r2SCAN+D3(BJ) run on CH7N7O4 [Pc], -3% biaxial strain in the (001) plane, other dimensions held finished: nearest-neighbor distance averaged over all atoms = 1.115 Å, smallest first-neighbour distance of oxygen = 1.222 Å, longest O–X distance (X = first-shell neighbor) = 1.245 Å
r2SCAN run on CdSc4Sb4Se [R3m], on the lattice of CdAl4Sb4Se finished: nearest-neighbor distance averaged over all atoms = 2.641 Å, average nearest-neighbor distance at the 4-coordinate Sc site = 2.687 Å
r2SCAN+rVV10 run on C₆H₈Cl₂N₂Pd [P2/c], +2% equibiaxial strain in (010), other strain components zero finished: nearest-neighbor distance averaged over all atoms = 1.278 Å, smallest first-neighbour distance of nitrogen = 1.024 Å, longest N–X distance (X = first-shell neighbor) = 1.028 Å
PBEsol run on ordered Mg₀.₇₅Hg₀.₂₅Se [Pmm2], at the lattice parameters of Cd₃HgSe₄ finished: nearest-neighbor distance averaged over all atoms = 2.632 Å, average nearest-neighbor distance at the 4-coordinate Mg site = 2.624 Å
r2SCAN run on Sn₅Ba₃ [Cmcm], +3% equibiaxial strain in (001), other strain components zero finished: nearest-neighbor distance averaged over all atoms = 3.247 Å, smallest first-neighbour distance of barium = 3.525 Å, longest Ba–X distance (X = first-shell neighbor) = 4.046 Å
r2SCAN+rVV10 run on WSTe [Aem2], on the lattice of HfSTe finished: nearest-neighbor distance averaged over all atoms = 2.580 Å, average nearest-neighbor distance at the 3-coordinate W site = 2.459 Å
r2SCAN run on ordered In₀.₂Ga₀.₈Sb [Imm2], at the lattice parameters of InAl₄Sb₅ finished: nearest-neighbor distance averaged over all atoms = 2.684 Å, average nearest-neighbor distance at the 4-coordinate Ga site = 2.679 Å
r2SCAN run on MoTiN₂ [P6₃/mmc], sheared by +0.75% between the [1-100] and [0001] axes finished: nearest-neighbor distance averaged over all atoms = 2.150 Å, smallest first-neighbour distance of nitrogen = 2.146 Å, longest N–X distance (X = first-shell neighbor) = 2.174 Å
HSE06+D3 run on C₄H₂₀Cl₆Ir₂O₆ [P-1], ε = +3% along [100], all other strain components zero finished: nearest-neighbor distance averaged over all atoms = 1.288 Å, smallest first-neighbour distance of carbon = 1.081 Å, longest C–X distance (X = first-shell neighbor) = 1.091 Å
HSE06 run on ullmannite-type BiIrS, ε = -3.6% along [001], all other strain components zero finished: nearest-neighbor distance averaged over all atoms = 2.457 Å, smallest first-neighbour distance of sulfur = 2.392 Å, longest S–X distance (X = first-shell neighbor) = 2.587 Å
r2SCAN run on MnAu₃NaTe₄ [P-43m], at the lattice parameters of NaAu₃TiTe₄ finished: nearest-neighbor distance averaged over all atoms = 2.729 Å, average nearest-neighbor distance at the 4-coordinate Mn site = 2.666 Å
r2SCAN run on GaAl₂WHf₂ [C2/m], sheared by +2.25% between the [001] and [010] axes finished: nearest-neighbor distance averaged over all atoms = 2.758 Å, smallest first-neighbour distance of tungsten = 2.638 Å, longest W–X distance (X = first-shell neighbor) = 2.668 Å